Calculations on Zr3NiRu2 (P4/mmm) with r2SCAN yield a relative change in magnetic moment per unit volumetric strain, (dM/M)/(dV/V) of 2.19 and a modulus of hydrostatic compression of 172 GPa.